Simulation summary

## isolated neutral Ti–Re atom pair, spin treatment: unrestricted, state: lowest found
scalar-relativistic ωB97M-V results
remark: unlike r2SCAN's
net number of unpaired spins (0.35 Å apart): 1

## the gas-phase oxidative addition Ru(Me-amd)2(CO) + H2 → RuH2(Me-amd)2(CO), Me-amd: N,N'-dimethylacetamidinate
r²SCAN-D4 on a saddle from the learned potential OrbMol-v2 results
remark: not checked against measurements; DFT didn't confirm this saddle
transition-state electronic energy relative to the separated reactants (singlet path, step 2 of 2): 56.4 kJ/mol

## the gas-phase oxidative addition Ir(CH2CHCH2)(CO)2 + Si2H6 → Ir(CH2CHCH2)(SiH3)2(CO)2
transition-state theory with Eckart tunneling on PW6B95-D3(BJ)//ωB97X-D3(BJ) results
remark: the same calculation in ωB97M-V missed its lab check on rates; may be far slower at low pressure
log10 of the rate constant in cm³ molecule⁻¹ s⁻¹ (100 °C, high-pressure limit): -18.5
log10 of the rate constant in cm³ molecule⁻¹ s⁻¹ (200 °C, high-pressure limit): -17.8
log10 of the rate constant in cm³ molecule⁻¹ s⁻¹ (300 °C, high-pressure limit): -17.2
log10 of the rate constant in cm³ molecule⁻¹ s⁻¹ (400 °C, high-pressure limit): -16.9

## surface decomposition of CH2NH2* to CH2NH* + H* on the Si termination of tetragonal-phase WSi2(112)
rev-vdW-DF2 results
remark: this method missed its lab check
activation barrier from the adsorbed reactant: 1.03 eV

## gaseous HfI, name: hafnium monoiodide
PBE0-D3(BJ)//ωB97X-D3(BJ) results
remark: not checked against measurements
adiabatic electron affinity: 0.93 eV

## the reaction Ir(MeCp)* + O* → Ir* + cyclo[C(CH3)(O)CHCHCHCH]* on Ir(111)
optB88-vdW//rev-vdW-DF2 results
remark: the same calculation in rev-vdW-DF2 missed its lab check; the saddle is only one stage's, and another may be higher; a much lower path may exist; DFT didn't follow the whole path
activation barrier from the separately adsorbed reactants: 1.98 eV

## AlMe2Cl adsorbed on zinc-blende ZnS(110), with one H2S for each top Zn, a third of them split into SH and H, coverage 0.82 per nm², intact
r²SCAN+rVV10 results
net Bader charge on the adsorbate: 0.02 e
vacuum level shift on adsorption: 0.35 eV

## reaction Pt(MeCp)(CH2)(CH3)2* → Pt(MeCp)(CH3)2* + CH2* on Si-terminated PtSi(011) (axes b < a < c)
harmonic transition-state theory on RPBE//rev-vdW-DF2 results
remark: the barrier may be far too high, as the path may not begin at the reactant's lowest pose
log10 of the forward rate constant in s⁻¹ (200 °C): 3.6
log10 of the forward rate constant in s⁻¹ (300 °C): 5.4
log10 of the forward rate constant in s⁻¹ (400 °C): 6.6
log10 of the backward rate constant in s⁻¹ (300 °C, per site at unit coverages): 2.9

## surface reaction SiHN(CH3)2_ads → N(CH3)2_ads + SiH_ads over Mo(111)
optB88-vdW//rev-vdW-DF2 results
remark: the same calculation in rev-vdW-DF2 missed its lab check
activation barrier from the adsorbed reactant: 0.47 eV

## gaseous BMe2(OMe), name: methoxydimethylborane
ωB97M-V//ωB97X-D3(BJ) results
remark: not checked against measurements
vertical ionization energy: 10.40 eV
adiabatic ionization energy: 9.58 eV

## clean Si(001)-2×1, reaction SiH3CH3(g) → SiH2CH3* + H* (dissociative adsorption) at neighbouring atoms of two dimers in one row (bare Ge and bare Ge), 2.36 nm² cell
transition-state theory on HSE06-D3(BJ)//r²SCAN+rVV10 results
remark: r2SCAN+rVV10 missed its lab check on barriers; a state with two lone dangling bonds may have a lower, spin-polarized form
log10 of the rate constant of crossing the barrier in s⁻¹ (from the adsorbed state, 800 °C): 9.0
log10 of the rate constant of crossing the barrier in s⁻¹ (from the adsorbed state, 1000 °C): 9.5

## perovskite-type SrTiO3/BaTiO3 superlattice with (111) interfaces, 1 cation layers alternating with 3, no applied stress, R3m space group
DD-PBE0 on r²SCAN+rVV10 geometries results
remark: not checked against measurements
theoretical band gap: 3.7 eV

## amorphous Si3N4 (NH2: 4.3 nm⁻², NH: 4.3 nm⁻²), surface Si atom (bonded to 3 N, and to I of the adsorbate; 1.5 Å below the adsorbate-free surface's top heavy atom) beside reacted HfI4 (split into HfI3 (on N) and I (on Si)), 0.86 nm⁻² coverage
r²SCAN ΔSCF on r²SCAN+rVV10 geometries results
remark: its lab check passed, but had no case like this; one small patch, and a learned potential made the glass; the surface is metastable, as it has a lower form; other products may be lower
core-level Si 2p3/2 binding energy (from the vacuum level of the adsorbate-free surface, calibrated to one measured line): 105.77 eV
core-level Si 2p3/2 binding-energy shift (relative to the substrate's own line): 0.54 eV
initial-state part of the Si 2p3/2 shift (relative to the substrate's own line): 0.85 eV
final-state (screening) part of the Si 2p3/2 shift (relative to the substrate's own line): -0.31 eV

## polar orthorhombic (Pca21) Hf0.5Zr0.5O2 with Pb on 3.12% of the cation sites and compensating vacancies on 1.56% of the O sites, no applied stress, random alloy modelled by one Zr16Hf15PbO63 SQS, single-domain, axis convention: 1 the longest axis, 3 parallel to P on the fluorite-referenced branch
r2SCAN results
remark: not checked against measurements
elastic constant C44: 87 GPa
elastic constant C55: 82 GPa
elastic constant C66: 116 GPa

## gas-phase dissociation GeMeF⁻ → GeF + CH3⁻
ωB97M-V//ωB97X-D3(BJ) results
remark: not checked against measurements
dissociation energy at 0 K: 3.31 eV

## clean AlN(10-10) surface, reaction Ga (adatom) + Al (top layer) → Ga (top layer) + Al (adatom) (an adatom's exchange into the top layer), surface cell area 1.23 nm²
r²SCAN+rVV10 results
remark: not checked against measurements
reaction energy: 1.70 eV
reaction energy (to the product, at the best site found): 1.51 eV

## wurtzite ZnO in P63mc, Mg on Zn's site next to a vacancy of Zn, charge +1, spin 3/2, about Cs symmetry, nucleus: Zn with 4 O at 1.94 to 2.00 Å, 2.0 Å from the atom with the most spin, mean of 2 alike, the lower in isotropic coupling's size of 2 such
DD-PBE0 on HSE06 geometries results
quadrupole coupling eQVzz/h of ⁶⁷Zn: 16.6 MHz
net spin on the atom (in its Voronoi cell): 0.006 electrons

## low-density a-InGaZnO4 model with ρ = 5.24 g·cm⁻³, O atom (bonded to 2 In and 1 Zn; 2.82 Å from the defect) at an O vacancy holding two H (charge +2; as one H on metal and a hydroxyl; the missing O was bonded to 1 In, 1 Ga and 1 Zn; nearest metals Ga at 1.6 Å, Zn at 2.0 Å, Zn at 3.0 Å, In at 3.0 Å and In at 3.6 Å)
LAK on r²SCAN geometries results
remark: such values missed their lab check; a learned potential made the glass; the sign means little, as η is near 1
quadrupole coupling C_Q of ¹⁷O: 5.13 MHz

## gas-phase Mo(CO)2⁺ production via e⁻ + Mo(CO)2(PH3) → Mo(CO)2⁺ + PH3 + 2e⁻
PBE0-D3(BJ)//ωB97X-D3(BJ) results
remark: not checked against measurements
thermochemical threshold energy at 0 K: 9.03 eV

## GaAs (gallium arsenide) in #216, pure shear stress on the (110) plane in the [1-10] direction
PBEsol results
true shear stress (at 1.4% shear strain): 0.42 GPa
true shear stress (at 3.5% shear strain): 1.05 GPa
true shear stress (at 7% shear strain): 2.06 GPa
true shear stress (at 10.5% shear strain): 3.00 GPa
true shear stress (at 14% shear strain): 3.84 GPa
true shear stress (at 17.5% shear strain): 4.58 GPa

## the aqueous cleavage of the Si-N bond of Si(NH2)3-N(SiH3)2 (a cluster model of silicon nitride) by H3PO4 with H3O⁺, 3 further explicit waters, etchant at 1 mol/L, its parts already together, associative path
PBE0-D3(BJ)/SMD//B3LYP-D4 results
remark: this method missed its lab check
Gibbs energy of the fourth intermediate relative to the separated reactants (adduct, 25 °C): -141.2 kJ/mol
Gibbs energy of the fifth transition state relative to the separated reactants (3 H transfers, 25 °C): -92.8 kJ/mol
Gibbs energy of the fifth intermediate relative to the separated reactants (adduct, 25 °C): -117.0 kJ/mol
Gibbs energy of the sixth transition state relative to the separated reactants (Si-N breaks, 25 °C): -94.5 kJ/mol
Gibbs energy of the product complex relative to the separated reactants (25 °C): -123.9 kJ/mol

## Cl on O's site in a stack of amorphous Al2O3 between TaN(001) electrodes with 4.8 more O per nm², 2.0 Å from the electrode's outer plane at interface 1, at a site bonded to 2 Al + 1 Ta, 8.0×10¹³ per cm²
LAK results
remark: one site in one model; only its sign was checked against measurements
shift of the electron barrier (positive if the effective work function rises): -0.16 eV

## polar orthorhombic (Pca21) ZrO2 with Nd on 12.5% of the cation sites and compensating vacancies on 3.12% of the O sites, zero external stress, random alloy modelled by one Zr28Nd4O62 SQS
r²SCAN+rVV10 results
remark: not checked against measurements; the polar phase is strongly distorted; 4f levels left out
theoretical band gap (counting any defect levels): 4.1 eV

## gas-phase protolysis CuCl + (CH3)2NNH2 → Cu(CH3N(CH3)NH) + HCl
CCSD(T)//ωB97X-D3(BJ) results
remark: the same calculation in ωB97M-V missed its lab check on transition metals' reaction enthalpies
reaction enthalpy at 298 K: 104.3 kJ/mol